Simulation summary

GePt₂ in P31m, trigonal, copper atom occupying a germanium lattice site (Cu_Ge) (site 1 of 2), 1 of 9 replaced | DFT-LDA | density of states within about 0.4 eV of the Fermi energy 0.428 states/eV per atom